At the DFT (r2SCAN) level, a Ga atom (neighbours O at 1.85, 1.86, 1.88 and 1.90 Å; nearest metal Ga at 2.85 Å; 1.86 Å from the defect) at an O vacancy (charge +1; the missing O was bonded to 3 Ga; nearest metals Ga at 1.7 Å, Ga at 1.9 Å, Ga at 2.0 Å, Ga at 3.1 Å and Ga at 3.4 Å) in Ga$_{2}$O$_{3}$ in the amorphous state (remark: not checked against measurements; a learned potential made the glass; this method's Ga and In couplings were 30 to 70% too small in two measured radicals; the isotropic part lacks core polarization; this form is never the stable one in HSE06) shows a ⁶⁹Ga isotropic HFC constant of 260 MHz, a ⁶⁹Ga hyperfine tensor eigenvalue closest to zero of 249 MHz, a ⁶⁹Ga hyperfine principal value (intermediate in magnitude) of 250 MHz and a ⁶⁹Ga HFC tensor principal value of greatest magnitude of 281 MHz.

According to HSE06 on r2SCAN geometries, a Ga atom (neighbours O at 1.80, 1.81 and 1.85 Å; nearest metal In at 2.99 Å; 2.04 Å from the defect) at an O vacancy (charge +1; the missing O was bonded to 3 In and 1 Ga; nearest metals In at 1.8 Å, Ga at 2.0 Å, In at 2.5 Å, In at 2.6 Å and Zn at 3.2 Å) in amorphous InGaZnO4 of low density (5.53 g/cm³) (remark: not checked against measurements; a learned potential made the glass; this method's Ga and In couplings were 30 to 70% too small in two measured radicals; the isotropic part lacks core polarization; this form is never the stable one in HSE06) has a ⁶⁹Ga isotropic HFC constant of 593 MHz, a ⁶⁹Ga hyperfine tensor eigenvalue closest to zero of 547 MHz, a ⁶⁹Ga hyperfine principal value (intermediate in magnitude) of 551 MHz and a ⁶⁹Ga HFC tensor principal value of greatest magnitude of 682 MHz.

According to DFT (r2SCAN), a Ga atom (neighbours O at 1.90, 1.90, 1.94, 1.95 and 2.00 Å; nearest metal Ga at 2.98 Å; 4.97 Å from the defect) at an O vacancy (charge +1; the missing O was bonded to 1 Ga and 2 Zn; nearest metals Ga at 1.9 Å, Zn at 2.3 Å, Zn at 2.5 Å, Ga at 3.3 Å and Ga at 3.5 Å) in amorphous Ga-Zn mixed oxide with a molar Ga-to-Zn ratio of 5:1 (remark: not checked against measurements; a learned potential made the glass; this method's Ga and In couplings were 30 to 70% too small in two measured radicals; the isotropic part lacks core polarization; this form is never the stable one in HSE06) has a ⁶⁹Ga isotropic HFC constant of 80.0 MHz, a ⁶⁹Ga hyperfine tensor eigenvalue closest to zero of 77.6 MHz, a ⁶⁹Ga hyperfine principal value (intermediate in magnitude) of 77.9 MHz and a ⁶⁹Ga HFC tensor principal value of greatest magnitude of 84.5 MHz.

At the LAK on r2SCAN geometries level, a Ga atom (neighbours O at 1.81, 1.84, 1.86 and 1.87 Å; nearest metal Zn at 2.78 Å; 5.83 Å from the defect) at an O vacancy holding one H (charge 0; as H on metal; the missing O was bonded to 2 Ga and 1 Zn; nearest metals Zn at 1.9 Å, Ga at 2.0 Å, Ga at 2.5 Å, Ga at 2.7 Å and Ga at 3.2 Å) in amorphous Ga-Zn mixed oxide with a molar Ga-to-Zn ratio of 2:1 (remark: not checked against measurements; a learned potential made the glass; the isotropic part lacks core polarization; this form is never the stable one in HSE06) shows a ⁶⁹Ga isotropic HFC constant of 55.0 MHz, a ⁶⁹Ga hyperfine tensor eigenvalue closest to zero of 52.2 MHz, a ⁶⁹Ga hyperfine principal value (intermediate in magnitude) of 52.2 MHz and a ⁶⁹Ga HFC tensor principal value of greatest magnitude of 60.6 MHz.

At the HSE06 on r2SCAN geometries level, a Ga atom (neighbours O at 1.85, 1.86, 1.87 and 1.88 Å; nearest metal Zn at 3.00 Å; 4.25 Å from the defect) at an O vacancy (charge +1; the missing O was bonded to 2 Ga and 2 Zn; nearest metals Ga at 1.7 Å, Zn at 2.0 Å, Ga at 2.5 Å, Zn at 2.7 Å and Zn at 2.9 Å) in amorphous Ga-Zn oxide (Ga:Zn = 1:1) (remark: not checked against measurements; a learned potential made the glass; this method's Ga and In couplings were 30 to 70% too small in two measured radicals; the isotropic part lacks core polarization; this form is never the stable one in HSE06) shows a ⁶⁹Ga isotropic HFC constant of 106 MHz, a ⁶⁹Ga hyperfine tensor eigenvalue closest to zero of 102 MHz, a ⁶⁹Ga hyperfine principal value (intermediate in magnitude) of 102 MHz and a ⁶⁹Ga HFC tensor principal value of greatest magnitude of 115 MHz.